[r²SCAN] KCu2VSe4 (#40): electrons per atom (filled shells, K 3p) = 6.0, band centre from the valence band top (filled shells, K 3p) = -14.28 eV, electrons per atom (filled shells, Cu 3d) = 9.7, band centre from the valence band top (filled shells, Cu 3d) = -2.48 eV, electrons per atom (filled shells, V 3d) = 3.9, band centre from the valence band top (filled shells, V 3d) = -2.57 eV
[r2SCAN+U] LiAg2PuO4 (#10): electrons per atom (filled shells, O 2p) = 4.8, band centre from the valence band top (filled shells, O 2p) = -3.09 eV
[r2SCAN+rVV10] C5H6N2OS (#14): electrons per atom (filled shells, N 2p) = 3.4, band centre from the valence band top (filled shells, N 2p) = -6.43 eV, electrons per atom (filled shells, S 3p) = 4.4, band centre from the valence band top (filled shells, S 3p) = -1.39 eV
[r²SCAN] LiBa2Ge3 (#70): electrons per atom (filled shells, Ba 5p) = 6.0, band centre from the valence band top (filled shells, Ba 5p) = -13.83 eV, electrons per atom (filled shells, Ge 4s) = 1.5, band centre from the valence band top (filled shells, Ge 4s) = -8.17 eV, electrons per atom (filled shells, Ge 4p) = 3.5, band centre from the valence band top (filled shells, Ge 4p) = -2.14 eV
[r²SCAN] Ca4ReN5 (I4): electrons per atom (filled shells, Re 5d) = 4.3, band centre from the valence band top (filled shells, Re 5d) = -4.28 eV, electrons per atom (filled shells, N 2p) = 4.5, band centre from the valence band top (filled shells, N 2p) = -1.93 eV
[r2SCAN+rVV10] Sr3AuN (#221): electrons per atom (filled shells, Au 5d) = 9.9, band centre from the Fermi level (filled shells, Au 5d) = -4.29 eV, electrons per atom (filled shells, N 2p) = 4.9, band centre from the Fermi level (filled shells, N 2p) = -1.62 eV
[r²SCAN] ScPd3Ga2 (#164): electrons per atom (filled shells, Sc 3d) = 1.7, band centre from the Fermi level (filled shells, Sc 3d) = -2.82 eV, electrons per atom (filled shells, Pd 4d) = 9.3, band centre from the Fermi level (filled shells, Pd 4d) = -3.66 eV, electrons per atom (filled shells, Ga 4s) = 1.1, band centre from the Fermi level (filled shells, Ga 4s) = -7.23 eV
[r²SCAN] yttrium diselenide (#14): electrons per atom (filled shells, Y 4d) = 1.8, electrons per atom (filled shells, Se 4p) = 4.5, band centre from the valence band top (filled shells, Se 4p) = -3.35 eV
[r²SCAN] Sr2RhPtSn4 (#38): electrons per atom (filled shells, Sn 5p) = 2.9, band centre from the Fermi level (filled shells, Sn 5p) = -2.91 eV
[r²SCAN] LaZn2Al5 (#71): electrons per atom (filled shells, Al 3p) = 2.3, band centre from the Fermi level (filled shells, Al 3p) = -4.09 eV
[r2SCAN+rVV10] TlPHSe3 (#12): electrons per atom (filled shells, Tl 6s) = 2.0, band centre from the valence band top (filled shells, Tl 6s) = -4.27 eV, electrons per atom (filled shells, Tl 6p) = 0.9, electrons per atom (filled shells, P 3p) = 3.0, electrons per atom (filled shells, H 1s) = 0.7, band centre from the valence band top (filled shells, H 1s) = -5.57 eV
[r²SCAN] Hf2NbBi (#123): electrons per atom (filled shells, Bi 6p) = 3.5, band centre from the Fermi level (filled shells, Bi 6p) = -3.73 eV